With DFT-LDA, we obtain for the (110) surface of Ba2AgSb (Fm-3m) (11.6 Å film) (remark: doubtful: it includes the strain energy of another functional's geometry) a surface energy γ of 0.5 J m⁻².
Calculations on TaW(010) (Cmmm, #65) (4.6 Å thick) with RPBE (remark: doubtful: it includes the strain energy of another functional's geometry) yield a surface energy γ of 2.6 J m⁻².
With r2SCAN+rVV10, we obtain for Ni₂Cu₃(100) (C2/m, #12) (10.8 Å thick) (remark: doubtful: it includes the strain energy of another functional's geometry) a surface energy γ of 2.6 J m⁻².
With r2SCAN meta-GGA, we obtain for the point defect V_Si⁰ (next to 1 Ge, 3 Mo, 2 Nb and 4 Si) in Nb₂Mo₂Ge₃Si₅ (Amm2, #38) (periodic cell with 36 atoms) an electronic DOS in a window of about ±0.4 eV centered on the Fermi energy of 0.382 states/eV per atom.
With DFT (PBE), we obtain for a 2D form of YCI an electron work function of 4.4 eV.
With DFT (PBEsol), we obtain for a vanadium atom occupying a chromium lattice site in A15 Cr₃Ge (4.17% V substitution) an electronic DOS in a window of about ±0.4 eV centered on the Fermi energy of 0.729 states/eV per atom.
With DFT (PBE), we obtain for wurtzite indium monophosphide(10-10) (14.5 Å thick) a surface energy γ of 0.5 J m⁻². In experiments on InP (F-43m), the surface energy is 0.86 J/m² (single crystal, (110) face, indentation bend fracture).
Calculations on Zn substituting for Al (site 3 of 3) in ZrAl3 (C2/m) (1 in 24) with DFT (PBE) yield an electronic DOS in a window of about ±0.4 eV centered on the Fermi energy of 0.267 states/eV per atom.